Calculated properties

crystal	symmetry	method	ΔEf [eV per atom]
BaPd	Pm-3m	r2SCAN	-0.51
O7PtRh3	P-1	r2SCAN	-0.80
Mg6NbO8	Cmmm	r2SCAN	-2.90
full-Heusler Fe2GeTi	-	r2SCAN	-0.29
S3SeW2	P-6m2	r2SCAN+D4	-0.83
Te3Y	I41/amd	r2SCAN+rVV10	-1.08
F8SSi	R3	r2SCAN+rVV10	-2.53
Cu4GaZn3	R-3m	r2SCAN	-0.10
Fe2Ir	Cmcm	r2SCAN	-0.16
HfO7P2	P21/c	r2SCAN	-2.89
Al5Ge3	Cmcm	r2SCAN	0.09
CdHg2S4Zn	I-4	r2SCAN+rVV10	-0.53